K2CrOCl5 in Cm by hybrid DFT (HSE06) -> K-site bond length averaged over the 4 nearest neighbours 3.146 angstrom
SnZnK2SeTe3 in Cm, No. 8 by DFT (r2SCAN) -> K-site bond length averaged over the 4 nearest neighbours 3.462 angstrom
SnHgK2SSe3 in Cm, No. 8 by DFT-PBEsol -> K-site bond length averaged over the 4 nearest neighbours 3.240 angstrom